Computed values

crystal  symmetry  system  theory  remark  result
α-quartz silicon dioxide  -  nitrogen at the oxygen position complexed with an interstitial copper atom, charge +1, spin 1/2, about C1 symmetry, nucleus: N with 2 Si at 1.68 Å and 1 Cu at 1.82 Å, part of the defect, 1.82 Å from the atom with the most spin  r2SCAN on HSE06 geometries  -  CQ(¹⁴N) -1.69 MHz; spin-up minus spin-down electron count in the atom's Voronoi cell 0.272 electrons
beta-silicon nitride  -  boron at the silicon position complexed with an interstitial hydrogen atom, charge -1, spin 1/2, about C1 symmetry, nucleus: N with 1 B at 1.62 Å and 2 Si at 1.73 Å, 2.35 Å from the atom with the most spin  r2SCAN on HSE06 geometries  this charge is never the stable one  CQ(¹⁴N) -2.32 MHz; spin-up minus spin-down electron count in the atom's Voronoi cell 0.074 electrons
sinoite (disilicon dinitride oxide)  -  carbon at the nitrogen position complexed with carbon at the nitrogen position, charge +1, spin 1/2, about C1 symmetry, nucleus: N with 3 Si at 1.70 to 1.73 Å, 2.91 Å from the atom with the most spin  r2SCAN on HSE06 geometries  this charge is never the stable one  CQ(¹⁴N) -1.85 MHz; spin-up minus spin-down electron count in the atom's Voronoi cell 0.026 electrons
aluminum nitride  -  interstitial carbon atom, charge +1, spin 1/2, about Cs symmetry, nucleus: N with 4 Al at 1.86 to 1.91 Å, 3.73 Å from the atom with the most spin, mean of 2 alike  hybrid DFT (HSE06)  the sign means little, as η is near 1  CQ(¹⁴N) 0.38 MHz; EFG asymmetry (Vxx − Vyy)/Vzz 0.95
monoclinic hafnia  -  nitrogen at the oxygen position complexed with an interstitial fluorine atom, charge -1, spin 1/2, on the O site with 3 Hf at a mean 2.08 Å, about C1 symmetry, nucleus: N with 3 Hf at 2.10 to 2.15 Å and 1 F at 2.15 Å, part of the defect and with the most spin  r2SCAN on HSE06 geometries  this charge is never the stable one  CQ(¹⁴N) 5.29 MHz; spin-up minus spin-down electron count in the atom's Voronoi cell 0.783 electrons
InGaZnO4  P2/m  Li on Zn's site next to N on O's site, Ga and Zn ordered in rows, charge +3, spin 1/2, on the O site with 2 Ga and 2 Zn at a mean 1.99 Å, about C1 symmetry, nucleus: N with 2 O at 1.32 to 1.38 Å and 1 Li at 1.86 Å, part of the defect and with the most spin  r2SCAN on HSE06 geometries  -  CQ(¹⁴N) 5.24 MHz; spin-up minus spin-down electron count in the atom's Voronoi cell 0.605 electrons
gallium(III) nitride  -  lithium at the gallium position, charge 0, spin 1, about Cs symmetry, nucleus: N with 3 Ga at 1.95 Å and 1 Li at 2.33 Å, with the most spin, mean of 2 alike  r2SCAN on HSE06 geometries  -  CQ(¹⁴N) 3.20 MHz; spin-up minus spin-down electron count in the atom's Voronoi cell 0.650 electrons
boron nitride  F-43m  nitrogen vacancy defect, charge +2, spin 1/2, about Td symmetry, nucleus: N with 4 B at 1.54 to 1.57 Å, 3.78 Å from the atom with the most spin, mean of 12 alike  r2SCAN on HSE06 geometries  -  CQ(¹⁴N) 0.14 MHz; spin-up minus spin-down electron count in the atom's Voronoi cell 0.002 electrons
ordered Hf0.5Zr0.5O2  Pc  nitrogen at the oxygen position, polar orthorhombic phase, Hf and Zr in alternate (001) planes, charge +2, spin 1/2, on the O site with 2 Hf and 1 Zr at a mean 2.11 Å, about C1 symmetry, nucleus: N with 1 O at 1.38 Å, 1 Hf at 2.10 Å and 1 Zr at 2.22 Å, part of the defect and with the most spin  r2SCAN on HSE06 geometries  -  CQ(¹⁴N) -7.03 MHz; spin-up minus spin-down electron count in the atom's Voronoi cell 0.743 electrons
C  Fd-3m  N on C's site, charge 0, spin 1/2, about C3v symmetry, nucleus: N with 3 C at 1.47 Å, part of the defect, 2.04 Å from the atom with the most spin  r2SCAN on HSE06 geometries  -  CQ(¹⁴N) -5.75 MHz; spin-up minus spin-down electron count in the atom's Voronoi cell 0.174 electrons